Fe2PdPt [P4/mmm, #123]
functional: PBEsol
lowest optical phonon at the zone centre (negative if imaginary): 113.0 cm⁻¹

Cu6MgO4 [P63mc]
functional: rigid-ion Morse (force field)
remark: doubtful: it relaxed to a cell whose proportions differ from the given one's by over 8%
lowest optical phonon at the zone centre (negative if imaginary): -87.08 cm⁻¹

K2Bi4S7 [C2/c]
functional: PET-OMAD-S (machine-learned potential)
lowest optical phonon at the zone centre (negative if imaginary): 24.13 cm⁻¹

CrMn3NaO8 [P-1, #2]
functional: PET-OMat-S (machine-learned potential)
lowest optical phonon at the zone centre (negative if imaginary): -59.59 cm⁻¹